First-principles data

crystal & symmetry & case & functional & DOS near EF (about ±0.2 eV) [states/eV per atom] \\
\hline
MnP-type iridium monosilicide(010) surface & Pnma & 8.1 Å thick film & r2SCAN & 0.445 \\